{"formula": "BaCaTe2S6", "sg": "R3", "xc": "r2SCAN+rVV10", "average volume per atom [Å^3/atom]": 28.6}
{"formula": "TaVC₂", "sg": "P6₃/mmc", "xc": "r2SCAN", "calculated density [g/cm³]": 10.61, "energy relative to the most stable decomposition products [meV per atom]": 148, "atomisation energy per atom [eV per atom]": 7.46, "DOS(E_F) [per eV per atom]": 0.39}
{"formula": "La4AsP3", "sg": "Pm-3m", "case": "temperature: 300, doping: 20", "xc": "r2SCAN", "electron conductivity effective mass m*_c (n = 10²⁰ cm⁻³, T = 300 K) [mₑ]": 0.21, "N_v*K* for electrons (n = 10²⁰ cm⁻³, T = 300 K)": 3.9, "maximum n-type power factor along the best axis at 300 K (τ = 10 fs) [μW/(cm K²)]": 7.7, "inertial (conductivity) effective mass at 300 K with 10²⁰ holes/cm³ [mₑ]": 0.46, "p-type N_v*K* at 300 K and a carrier density of 10²⁰ cm⁻³": 2.4, "peak thermoelectric power factor (PF) for holes along the most favourable axis at 300 K with a constant relaxation time of 10 fs [μW/(cm K²)]": 6.8}
{"formula": "Tl₂Sb", "sg": "P6̄2m", "case": "spin-restricted", "xc": "r2SCAN", "ΔH_f [eV per atom]": -0.01}
{"formula": "K₂Ge₃O₇", "sg": "P4₂/mnm", "xc": "the Bethe-Salpeter equation (on r2SCAN's bands)", "total oscillator strength f_tot of the first bright exciton [per nm³]": 0.29, "singlet–triplet exchange splitting of the lowest exciton [meV]": 197.3, "lowest bright exciton oscillator strength for optimally polarised light [per nm³]": 0.4, "BSE-calculated electron–hole binding energy of the lowest-lying spin-singlet exciton [eV]": 0.971, "energy offset ΔE of the lowest optically bright exciton from the lowest singlet state [meV]": 11, "offset above S_1 of the lowest singlet exciton that is not optically dark [meV]": 11}
{"formula": "W3Mn3C", "sg": "P4/mmm", "xc": "r2SCAN", "total magnetic moment per atom [μ_B/atom]": 0.79}
{"formula": "HT-Li₃InBr₆", "xc": "r2SCAN+rVV10", "ΔH_f [eV per atom]": -1.44}
{"formula": "CaBeAsF", "sg": "R3̄m", "case": "temperature: 300", "xc": "Boltzmann equation in PET-MAD, on a structure that the potential relaxed and DFT didn't", "fractional contribution of the wave-like channel to κ_ph at T = 300 K from the BTE using a machine-learning potential (MLP) [%]": 1, "4-phonon scattering normalised by total scattering for heat-transporting modes at 300 K (phonon Boltzmann equation, MLFF) [%]": 9, "phonon MFP at 50% of cumulative κ_L at 300 K from the Boltzmann transport equation with an MLIP [nm]": 24.3}
{"formula": "HgSbO₃", "sg": "P3̄1m", "xc": "r2SCAN with independent particles and HSE06's gap, at 589 nm", "birefringence Δn at 589 nm for a photon energy below the direct gap": 0.639, "n at 589 nm (for ħω < direct E_g)": 2.21}
{"formula": "KNaTe2", "sg": "P63/mmc", "xc": "r2SCAN+rVV10", "remark": "without LO-TO splitting", "highest Γ-point phonon frequency [cm^-1]": 186}
{"formula": "HgCrF₈", "sg": "R3̄", "xc": "HSE06", "computed band-gap energy [eV]": 1.33}
{"formula": "ZrBeP", "sg": "P63/mmc", "xc": "r2SCAN", "total magnetic moment per atom [μ_B/atom]": 0.00}
{"formula": "Na9Li16Lu6Ir5", "sg": "P4/mmm", "xc": "r2SCAN", "average volume per atom [Å^3/atom]": 23.9}
{"formula": "silver cyanate", "sg": "P2₁/m", "xc": "HSE06", "computed E_g^dir [eV]": 4.60}
{"formula": "KAuBr₄", "sg": "I4/mcm", "experimental value": "KAuBr4 (P21/c): density 4.84 g/cm³ (pycnometry)", "xc": "r2SCAN+rVV10", "calculated density [g/cm³]": 4.74, "energy relative to the most stable decomposition products [meV per atom]": 43, "atomisation energy per atom [eV per atom]": 2.57}
{"formula": "Bi₂Ga₂Te₅", "sg": "P3̄m1", "xc": "HSE06", "computed E_g^dir [eV]": 0.77}
{"formula": "Cs₂NiP₂", "sg": "Cmcm", "xc": "r2SCAN+rVV10", "wavenumber of the lowest optical phonon at the Γ point [cm^-1]": 43, "top of the phonon spectrum at Γ with the LO–TO correction applied [cm^-1]": 505}
{"formula": "LiBe₂BS₄", "sg": "Pmn2₁", "xc": "GW (G0W0 from r2SCAN)", "computed band-gap energy [eV]": 4.90}
{"formula": "anti-Ruddlesden–Popper Ba₄As₂O", "sg": "I4/mmm", "xc": "r2SCAN with independent particles and r2SCAN's gap, at long wavelengths", "independent-particle birefringence Δn in the long-wavelength limit": 0.096, "long-wavelength refractive index (IPA)": 2.82}
{"formula": "TaFeSb", "sg": "Pnma", "xc": "r2SCAN", "total magnetic moment per atom [μ_B/atom]": 0.00}
{"formula": "half-Heusler lithium zinc phosphide", "experimental value": "static permittivity 9.6 (zincblende)", "xc": "HSE06", "total (electronic + ionic) dielectric constant": 14.1}
{"formula": "KYGeS4", "sg": "P21", "xc": "r2SCAN+rVV10", "calculated density [g/cm³]": 3.14, "energy relative to the most stable decomposition products [meV per atom]": -22, "atomisation energy per atom [eV per atom]": 4.56}
{"formula": "CsSnH₂(HF₂)F₂", "sg": "P1̄", "case": "spin-restricted", "xc": "r2SCAN+rVV10", "calculated density [g/cm³]": 4.00, "atomisation energy per atom [eV per atom]": 3.44}
{"formula": "cubic perovskite CaCoH₃", "xc": "r2SCAN", "average volume per atom [Å^3/atom]": 8.8}